W4Re3MoSn4 (Amm2); HSE06; calculated band gap: 0.0 eV
Al$_3$Ti$_2$, thin film exposing the (100) face, about 8 Å thick ({110} on the underlying cubic axes); PBEsol; a-axis lattice constant: 2.779 Å; b lattice parameter: 21.07 Å; mean nearest-neighbour distance: 2.697 Å; thickness between the outermost atoms: 6.716 Å
As$_2$S$_3$Sc$_6$Se (C2, monoclinic); r2SCAN; average distance from Se to its 6 nearest neighbors: 2.753 Å; average distance from S to its 6 nearest neighbors: 2.648 Å
B$_3$Ti$_2$ (Cmcm, orthorhombic), neutral boron-site vacancy (site 1 of 3), 50-atom cell; optPBE-vdW; density of states within about 0.4 eV of the Fermi energy: 0.388 states/eV per atom
SSb$_2$SeTe (Cm, monoclinic); r²SCAN+D3(BJ); calculated band gap: 0.3 eV
As$_4$S$_3$Sc$_8$ (C2/m, monoclinic), neutral arsenic antisite on the sulfur site (site 1 of 2), 30-atom cell; r²SCAN+SOC; density of states within about 0.4 eV of the Fermi energy: 0.388 states/eV per atom
CuInSn2 (P4/mmm); r²SCAN+SOC; calculated band gap: 0.0 eV
Al$_3$AsP$_2$ (Pm, monoclinic), neutral phosphorus antisite on the aluminum site (site 3 of 6), 48-atom cell, from the pure elements; PBEsol; formation energy: 2.8 eV